Simulation summary

* orthorhombic rhodium silicide in Pnma, orthorhombic, Ge diffusion by exchange with a vacancy, on Si's site, paired with a vacancy of Si, axes b < a < c, rich limits set by the pure elements or spontaneous vacancies, ignoring other compounds: RPBE on r2SCAN geometries (remark: the same calculation in r2SCAN missed its lab check; diffusion in real samples may be far faster) activation energy for diffusion including vacancy formation in the rhodium-rich limit 2.10 eV, activation energy for diffusion including vacancy formation in the silicon-rich limit 3.68 eV
* diamond cubic silicon, substitutional In next to a Ni interstitial, charge 0, spin 1/2, about Cs symmetry, nucleus: Ni with 5 Si at 2.27 to 2.37 Å and 1 In at 2.53 Å, part of the defect and with the most spin: HSE06 N↑ − N↓ in the atom's Voronoi cell 0.422 electrons, spin-up minus spin-down p occupation in the atom's PAW sphere -0.002 electrons, integrated d spin density inside the atomic PAW sphere 0.452 electrons
* amorphous In-Ga oxide (In:Ga = 1:2), O atom (bonded to 1 In and 2 Ga at 1.85 to 2.30 Å), defect-free, quenched sample 3: LAK on r2SCAN geometries (remark: such values missed their lab check; a learned potential made the glass) ¹⁷O C_Q 5.75 MHz
* zinc blende BeO doped with 4.17% Zn on the cation sites, stress-free, one quasi-random Be46Zn2O48 cell: r2SCAN (remark: not checked against measurements) energy relative to the wurtzite phase 13.3 meV per formula unit
* S at the Σ9 (114)[1-10] symmetric tilt grain boundary in fcc Ir, 0.8 solute atoms per nm²: r2SCAN (remark: this method missed its lab check; a lower structure may exist) segregation energy at the most stable site, relative to the most stable site in bulk Ir (negative = bound) -1.72 eV
* Ti at the Σ9 (221)[1-10] symmetric tilt grain boundary in bcc Mo, substituting for Mo, 1.12 solute atoms per nm²: PBEsol + Landauer transport (remark: the same calculation in r2SCAN missed its lab check on pure metals' clean boundaries; may not be converged) excess specific resistance relative to the clean boundary -0.064 fΩ m², ASR (area-specific resistance) 0.782 fΩ m², average reflection probability R 49.2 %, Landauer conductance per unit cross-sectional area 0.6290 ×10¹⁵ S/m²
* B1 magnesium oxide, Mg-site Al next to Mg-site Sc, charge +1, spin 1/2, about C2v symmetry, nucleus: O with 1 Al at 1.96 Å and 5 Mg at 2.10 to 2.23 Å, 4.62 Å from the atom with the most spin, mean of 2 alike: HSE06 isotropic hyperfine parameter a for ¹⁷O -6.22 MHz, A_dip(¹⁷O) (A∥ = A_iso + 2A_dip) -0.24 MHz, C_Q(¹⁷O) -1.61 MHz, η 0.21, N↑ − N↓ in the atom's Voronoi cell 0.002 electrons, PAW-sphere s spin population of the atom 0.001 electrons
* W(110) (clean surface), O atom (in C11H10Co2O5; bonded to C, and to 3 W of the surface) of the adsorbed product of the step CCTBA → CO* + C11H10Co2O5* (CCTBA dissociates at its Co-C bond), coverage 0.88 per nm²: r2SCAN+rVV10 (remark: the product may have lower forms) internuclear distance of the oxygen-carbon bond 1.36 Å, minimum adsorbate–substrate bond length d(O–W) 2.31 Å, d_max(O–W_surf) 2.33 Å, perpendicular height above the outermost heavy atom of the adsorbate-free substrate 1.6 Å